Calculated properties

## O at a subsurface interstitial site of Ru(0001), least strongly bound atom of the O adlayer (10.5 nm⁻², 6 per cell), lowest-energy site at a depth of 2.15 to 4.3 Å, other adatoms remaining on the surface
r2SCAN+rVV10 on rescaled rev-vdW-DF2 geometries results
remark: the same calculation in rev-vdW-DF2 missed its lab check on pure metals
energy relative to adsorbed O: 3.30 eV

## subsurface interstitial O under the Si-terminated TaSi2(10-12) surface, the most weakly bound atom of an adsorbed layer of 9.8 O atoms/nm² (10 per cell), with the others left on the surface, most stable site up to 2.15 Å deep
r2SCAN+rVV10 on rescaled rev-vdW-DF2 geometries results
remark: the same calculation in rev-vdW-DF2 missed its lab check on pure metals; reference state: metastable, as a structure with one of the layer's atoms under the surface lies lower
energy relative to adsorbed O: -0.27 eV